DFT results

La2Pt3InGe4 (space group No. 115), neutral lanthanum on the platinum site (La_{Pt}) (4-fold site), 30-atom cell by HSEsol -> density of states within about 0.4 eV of the Fermi level 0.316 states/eV per atom